formula & space group & case & theory & remark & result \\
\hline
free-standing 2H-MoTe2 monolayer with Bi at the Mo site & - & - & r2SCAN+rVV10 with spin–orbit coupling & such values missed their lab check & transition level above valence band (+1/0) -0.04 eV; transition level below conduction band (+1/0) 1.07 eV; transition level relative to the vacuum level (+1/0) -4.98 eV; transition level above valence band (0/-1) 0.58 eV; transition level below conduction band (0/-1) 0.46 eV; transition level relative to the vacuum level (0/-1) -4.37 eV \\
ordered Mg0.5Zn0.5O & Pmc21, orthorhombic & Cu at the Mg position, an ordered alloy & hybrid DFT (HSE06) & less sure for a partly filled d or f shell; the host's gap may be too narrow; this method missed its lab check & transition level above valence band (+1/0) 0.68 eV; transition level below conduction band (+1/0) 3.19 eV; transition level above valence band (0/-1) 3.46 eV; transition level below conduction band (0/-1) 0.41 eV \\
HfZrO4 & Pc & La on Zr's site next to a vacancy of O, an ordered alloy, in its lowest form at each charge & hybrid DFT (HSE06) & not checked against measurements & transition level above valence band (+1/0) 3.94 eV; pressure coefficient of the transition level's height above the valence band (+1/0) 0 meV/GPa; pressure coefficient of the transition level's depth below the conduction band (+1/0) 11 meV/GPa \\
an extra Bi atom in porous organosilicate glass (SiCOH) with two methyl groups to three Si & - & mean over cells' lowest sites & PBEsol on r2SCAN geometries & not checked against measurements; the glass is a bond-switching model & transition level above valence band (+2/+1) 0.68 eV; transition level above valence band (+1/0) 2.61 eV; transition level above valence band (0/-1) 4.03 eV \\
Bi1 Sb1 Te3 & P2/m, monoclinic & Mo in an interstitial position, an ordered alloy & hybrid DFT (HSE06) & an unsure finite-size correction; a lower state may be missing; spin-orbit coupling matters here, and is left out; less sure for a partly filled d or f shell; this method missed its lab check & transition level above valence band (+3/+1) 0.52 eV; transition level below conduction band (+3/+1) 0.12 eV; transition level above valence band (+1/0) 0.61 eV; transition level below conduction band (+1/0) 0.02 eV \\
an extra Ti atom in amorphous HfO2 & - & mean over cells' lowest sites & PBEsol on r2SCAN geometries & not checked against measurements; a learned potential made the glass; this method may prefer other sites & transition level above valence band (+4/+3) 2.63 eV \\
zircon-type HfSiO4 & - & Re at the Hf position & DD-RSH-CAM & spin-orbit coupling matters here, and is left out; less sure for a partly filled d or f shell; a charge may not be stable; the carriers may be the host's own & transition level above valence band (-2/-3) 7.94 eV; transition level below conduction band (-2/-3) 0.95 eV \\
Ga1 In1 O4 Zn1 & P2/m, monoclinic & Al–O complex (Al(Ga)–O(i)), with its cations ordered, net spin 1 μB at charge +1 and 0 μB at charge 0 & hybrid DFT (HSE06) & - & transition level above valence band (+1/0) 0.74 eV; transition level below conduction band (+1/0) 2.28 eV \\
an extra Rh atom in hydrogenated amorphous carbon (a-C:H) with 36% H & - & mean over cells' lowest sites & PBEsol on r2SCAN geometries & not checked against measurements; the glass is a bond-switching model & transition level above valence band (0/-1) 1.69 eV \\
4H-SiC & - & Mg–C complex (Mg(Si)–C(i)), on the quasi-cubic site of Si, net spin 1 μB at charge -1 and 0 μB at charge -2 & hybrid DFT (HSE06) & - & transition level above valence band (-1/-2) 2.51 eV; transition level below conduction band (-1/-2) 0.63 eV \\
monoclinic ZrO2 & P21/c & Sr on Zr's site, net spin 0 μB at charge 0 and 1 μB at charge -1, in a metastable form at charge -1 & DD-r2SCAN & one charge is never the lowest (negative U) & transition level above valence band (0/-1) 1.90 eV; transition level below conduction band (0/-1) 4.11 eV \\
rutile GeO2 & P42/mnm, tetragonal & Sb–vacancy complex (Sb(Ge)–V(O)), in its lowest form at each charge & DFT (r2SCAN) & the pair may not be bound; not checked against measurements & transition level above valence band (+3/+1) 0.30 eV; pressure coefficient of the transition level's height above the valence band (+3/+1) -11 meV/GPa; pressure coefficient of the transition level's depth below the conduction band (+3/+1) 62 meV/GPa \\
wurtzite ZnO & - & P at the O position, net spin 0 μB at charge +1 and 1 μB at charge 0 & DFT (r2SCAN) & one charge is never the lowest (negative U); the spin is unsure; this method missed its lab check & transition level above valence band (+1/0) 0.13 eV; transition level below conduction band (+1/0) 1.13 eV \\
luzonite Ga0.75Al0.25As & P-43m, cubic & Fe at the Ga position, an ordered alloy & hybrid DFT (HSE06) & less sure for a partly filled d or f shell; this method missed its lab check & transition level above valence band (0/-1) 0.45 eV; transition level below conduction band (0/-1) 1.22 eV \\
zinc-blende InP & F-43m, cubic & Pt at the In position, in its lowest form at each charge & hybrid DFT (HSE06) & the spin is unsure & transition level above valence band (+1/0) 0.28 eV; pressure coefficient of the transition level's height above the valence band (+1/0) -3 meV/GPa; pressure coefficient of the transition level's depth below the conduction band (+1/0) 92 meV/GPa \\
hexagonal GaN & - & Ir at the Ga position, in its lowest form at each charge & DD-r2SCAN & not checked against measurements & transition level above valence band (+2/+1) 1.53 eV; pressure coefficient of the transition level's height above the valence band (+2/+1) -5 meV/GPa; pressure coefficient of the transition level's depth below the conduction band (+2/+1) 43 meV/GPa \\
normal spinel MgAl2O4 & - & Fe in an interstitial position & r2SCAN with HSE06 band edges & a lower state may be missing; less sure for a partly filled d or f shell; a charge may not be stable; an unsure finite-size correction; the carriers may be the host's own; the host's gap may be too narrow & transition level above valence band (+4/+3) 0.29 eV; transition level below conduction band (+4/+3) 6.90 eV \\
zinc-blende AlSb & - & Nb at the Al position & r2SCAN+rVV10 with HSE06 band edges & spin-orbit coupling matters here, and is left out; less sure for a partly filled d or f shell; a charge may not be stable & transition level above valence band (-1/-2) 1.69 eV; transition level below conduction band (-1/-2) 0.07 eV \\
t-Te & - & Cu in an interstitial position & HSE06 + a hydrogenic model with r2SCAN's band mass & an unsure finite-size correction; a lower state may be missing; spin-orbit coupling matters here, and is left out; less sure for a partly filled d or f shell; this method missed its lab check & transition level above valence band (+1/0) 0.61 eV \\
Dy2O3 & Ia-3 & interstitial Pt & G₀W₀@r2SCAN + r2SCAN relaxation energies & a lower state may be missing; spin-orbit coupling matters here, and is left out; less sure for a partly filled d or f shell; an unsure finite-size correction; a charge may not be stable; the host's gap may be too narrow; not converged with the cell's size; not checked against measurements & transition level above valence band (+3/+2) 1.53 eV \\
wurtzite AlN & P63mc, hexagonal & W at the Al position, net spin 4 μB at charge -1 and 5 μB at charge -2 & DFT (r2SCAN) & this method missed its lab check & transition level above valence band (-1/-2) 4.64 eV; transition level below conduction band (-1/-2) 0.27 eV \\
cristobalite-like GeSe2 & I-42d, tetragonal & Bi at the Se position & hybrid DFT (HSE06) & spin-orbit coupling matters here, and is left out; the host's gap may be too narrow; not checked against measurements & transition level above valence band (+1/0) 1.08 eV; transition level below conduction band (+1/0) 1.37 eV; transition level above valence band (0/-1) 1.77 eV; transition level below conduction band (0/-1) 0.67 eV \\
orthorhombic Sb2Se3 & Pnma & interstitial H & r2SCAN+rVV10 with HSE06 band edges & a lower state may be missing & transition level above valence band (+1/-1) 0.96 eV; transition level below conduction band (+1/-1) 0.46 eV \\
ordered InAs0.25P0.75 & P-43m, cubic & Ag in an interstitial position, an ordered alloy & DD-RSH-CAM + a hydrogenic model with r2SCAN's band mass & a lower state may be missing; less sure for a partly filled d or f shell; this method missed its lab check & transition level above valence band (+1/0) 1.18 eV; transition level below conduction band (+1/0) 0.00 eV \\
rhombohedral LaAlO3 & R-3c, rhombohedral & C at the La position & G₀W₀@r2SCAN + r2SCAN relaxation energies & r2SCAN misplaces the host's 4f levels; a charge may not be stable; an unsure finite-size correction; the host's gap may be too narrow; not converged with the cell's size; not checked against measurements & transition level above valence band (-2/-3) 5.68 eV \\
ordered Mg0.125Zn0.875Se & F-43m, cubic & P at the Zn position, an ordered alloy, on the 24g site with 4 Se neighbours at a mean 2.46 Å & hybrid DFT (HSE06) & the host's gap may be too narrow & transition level above valence band (+1/0) 1.68 eV; transition level below conduction band (+1/0) 0.82 eV; transition level above valence band (0/-1) 2.04 eV; transition level below conduction band (0/-1) 0.45 eV \\
Ir atom inserted into amorphous Y2O3 & - & mean over cells' lowest sites & DFT (r2SCAN) & not checked against measurements; a learned potential made the glass & transition level above valence band (+3/+2) 1.09 eV; transition level above valence band (+2/+1) 1.78 eV; transition level above valence band (+1/-1) 2.86 eV \\
tetragonal PbTiO3 & - & vanadium at the Ti position & hybrid DFT (HSE06) & less sure for a partly filled d or f shell; the host's gap is unsure; this method missed its lab check & transition level above valence band (+1/0) 1.05 eV; transition level below conduction band (+1/0) 2.07 eV; transition level above valence band (0/-1) 2.37 eV; transition level below conduction band (0/-1) 0.74 eV \\
ordered In0.75Al0.25As & P-43m, cubic & Ag at the In position, an ordered alloy & G₀W₀@r2SCAN + r2SCAN+rVV10 relaxation energies & spin-orbit coupling matters here, and is left out; less sure for a partly filled d or f shell; a charge may not be stable; not converged with the cell's size; not checked against measurements & transition level above valence band (-1/-2) 0.81 eV \\
diamond cubic Si & Fd-3m, cubic & Ge–In complex (Ge(Si)–In(Si)), net spin 1 μB at charge 0 and 0 μB at charge -1 & HISS & this method missed its lab check & transition level above valence band (0/-1) 0.26 eV; transition level below conduction band (0/-1) 1.15 eV \\
beta-Si3N4 & - & P–vacancy complex (P(Si)–V(N)), on the N site with 3 Si neighbours at a mean 1.74 Å, net spin 1 μB at charge +1 and 0 μB at charge 0 & HISS & one charge is never the lowest (negative U); this method missed its lab check & transition level above valence band (+1/0) 1.99 eV; transition level below conduction band (+1/0) 4.64 eV \\
o-HfO2 & Pca21, orthorhombic & Y–vacancy complex (Y(Hf)–V(O)), in its lowest form at each charge & DFT (r2SCAN) & not checked against measurements & transition level above valence band (+1/0) 3.06 eV; pressure coefficient of the transition level's height above the valence band (+1/0) -6 meV/GPa; pressure coefficient of the transition level's depth below the conduction band (+1/0) 17 meV/GPa \\